Simulation summary

With DFT-PBEsol, we obtain for Li₂AuGa (space group F-43m, #216) a density of states within about 0.4 eV of the Fermi level of 0.302 states/eV per atom.